Simulation summary

Compound, Space group, Case, Method, Remark, Resonance frequency for phonon scattering [THz]
diamond cubic Si, Fd-3m, "Ta on Si's site, charge +1, Ta relaxed off the site", HSE06 (partly with r2SCAN force constants) + T-matrix, "not checked against measurements; from a small supercell, whose images affect the defect strongly", 2.2
zinc-blende InP, F-43m, "interstitial O, neutral", r2SCAN + T-matrix, "not checked against measurements; rough, as an atom is too loosely held to be harmonic", 0.90
wurtzite GaN, -, "Gd-for-Ga substitution, zero net charge", PBEsol (partly with r2SCAN force constants) + T-matrix, "not checked against measurements; from a small supercell, whose images affect the defect strongly", 2.5
alpha-Al2O3, R-3c, "Si-for-O substitution, relaxed off-site Si, interstitial–vacancy-like configuration, defect charge +4", PBEsol (partly with r2SCAN force constants) + T-matrix, not checked against measurements; the defect's scattering is probably a little low; a weak resonance can come from the cell's size, 3.4
wurtzite AlN, P63mc, "interstitial Si, charge +2", HSE06 (partly with r2SCAN force constants) + T-matrix, "not checked against measurements; the defect's scattering is probably a little low; a weak resonance can come from the cell's size; rough, as a distortion around the defect is nearly unstable", 2.1
c-BN, -, "Ta-for-B substitution, in the q = +2 charge state", PBEsol (partly with r2SCAN force constants) + T-matrix, "not checked against measurements; the defect's scattering is probably a little low; a weak resonance can come from the cell's size; from a small supercell, whose images affect the defect strongly", 3.7
GaInZnO4, R3m, "S-for-O substitution, ordered model, O site with 1 Ga and 3 Zn neighbors, q = 0", HSE06 (partly with r2SCAN force constants) + T-matrix, "not checked against measurements; the real, disordered material conducts heat much less well", 2.5
3C-SiC, -, "Ca-for-C substitution, charge state +3, 1 unpaired electron, off-center Ca", r2SCAN + T-matrix, not checked against measurements; the defect's scattering is probably a little low; a weak resonance can come from the cell's size; leaves out scattering by the defect's spin or reorientation, 3.5
C, Fd-3m, "Cl at a substitutional site, charge state -1, 2 unpaired electrons", PBEsol (partly with r2SCAN force constants) + T-matrix, "not checked against measurements; leaves out scattering by the defect's spin or reorientation; from a small supercell, whose images affect the defect strongly; the force constants are rough", 7.5
zinc blende BP, -, "Sn-for-P substitution, in the q = -1 charge state", HSE06 (partly with r2SCAN force constants) + T-matrix, not checked against measurements, 4.3
zinc blende GaAs, -, "Pt-for-Ga substitution, in the q = -1 charge state", HSE06 (partly with r2SCAN force constants) + T-matrix, "not checked against measurements; the defect's scattering is probably a little low; a weak resonance can come from the cell's size; rough, as its electronic state depends on the k-points; the force constants are rough", 1.2
zinc-blende InAs, F-43m, "Ge on In's site, charge +1", PBEsol (partly with r2SCAN force constants) + T-matrix, not checked against measurements; the defect's scattering is probably a little low; a weak resonance can come from the cell's size; the host's gap nearly or wholly closes in this functional, 2.2
zinc blende Ge0.5Si0.5, -, "Ca-for-Si substitution, ordered structure, charge state -2, off-center Ca", PBEsol (partly with r2SCAN force constants) + T-matrix, "not checked against measurements; from a small supercell, whose images affect the defect strongly; the real, disordered material conducts heat much less well; rough, as an atom is too loosely held to be harmonic", 1.5
β-Si3N4, P63/m, "Pt on Si's site, charge -4, Pt relaxed off the site", r2SCAN + T-matrix, not checked against measurements; the defect's scattering is probably a little low; a weak resonance can come from the cell's size; this method makes the pure crystal's conductivity far too high, 2.3
cubic BAs, F-43m, "interstitial N, charge -1", HSE06 (partly with r2SCAN force constants) + T-matrix, "not checked against measurements; from a small supercell, whose images affect the defect strongly; rough, as an atom is too loosely held to be harmonic; rough, as it relaxed to another structure than r2SCAN's; that move may be an artifact of one k-point; rough, as its distortion may be an artifact of one k-point", 2.6
diamond-cubic Ge, Fd-3m, "Y at a substitutional site, q = -1, Y displaced from the lattice site after relaxation", HSE06 (partly with r2SCAN force constants) + T-matrix, "not checked against measurements; from a small supercell, whose images affect the defect strongly; rough, as an atom is too loosely held to be harmonic", 1.1
wurtzite InN, P63mc, "H on N's site, charge +2", r2SCAN + T-matrix, "not checked against measurements; the defect's scattering is probably a little low; a weak resonance can come from the cell's size; rough, as an atom is too loosely held to be harmonic", 1.4
zinc-blende AlAs, F-43m, "N on As's site, neutral", PBEsol (partly with r2SCAN force constants) + T-matrix, not checked against measurements, 4.2
3C-GaP, -, "Sb-for-P substitution, zero net charge", r2SCAN + T-matrix, not checked against measurements, 2.2
bixbyite In2O3, Ia-3, "P on O's site, charge +5, P relaxed off the site, like an interstitial beside a vacancy", r2SCAN + T-matrix, "not checked against measurements; the defect's scattering is probably a little low; a weak resonance can come from the cell's size; rough, as an atom is too loosely held to be harmonic", 0.77